DFT results

When a parallel bilayer of GaS sliding from AbbA BccB to AbbA CaaC stacking (sites lettered from the bottom, anions in capitals) is calculated with optB86b-vdW (remark: not checked against measurements; sensitive to the choice of valence shells), the energy of a shear domain wall (Frenkel-Kontorova model) is 0.694 eV/nm, the energy of a tensile domain wall (Frenkel-Kontorova model) is 1.121 eV/nm and the width of a tensile domain wall (Frenkel-Kontorova model) is 6.91 nm.